Mn2AlSi in P4/mmm | PET-OMat-S (machine-learned potential) | Hill shear modulus: 76.79 GPa | modulus of elasticity (Hill average): 199.6 GPa | second-order elastic constant C11: 220.3 GPa | second-order elastic constant C12: 148.2 GPa | second-order elastic constant C13: 124.9 GPa | second-order elastic constant C33: 256.9 GPa
monoclinic NaLiCdI4 in P2/m, no. 10 | DFT-PBEsol | Hill shear modulus: 8.83 GPa | modulus of elasticity (Hill average): 22.07 GPa | highest phonon frequency at q = 0 for the cell used in the calculation: 231.1 1/cm | mixing enthalpy with respect to Cmmm Na2CdI4 and Cmmm Li2CdI4: -0.941 meV/atom | Poisson's ratio from the Hill-averaged bulk and shear moduli: 0.249 | v_L (polycrystal): 2.373 km s⁻¹
orthorhombic Zn2HfO4 in Pbam, no. 55 | PET-MAD-S 1.6 (machine-learned potential) | Hill shear modulus: 63.32 GPa | modulus of elasticity (Hill average): 169.2 GPa | Poisson's ratio from the Hill-averaged bulk and shear moduli: 0.336 | v_L (polycrystal): 5.809 km s⁻¹ | S-wave velocity of the polycrystalline material: 2.887 km s⁻¹ | elastic-constant Debye temperature T_D: 425.4 K
La2LuO3 in P-3m1 | MACE-MPA-0 (machine-learned potential) | Hill shear modulus: 59.58 GPa | modulus of elasticity (Hill average): 154.7 GPa | second-order elastic constant C11: 236.4 GPa | second-order elastic constant C12: 101.8 GPa | second-order elastic constant C13: 91.32 GPa | second-order elastic constant C33: 146.9 GPa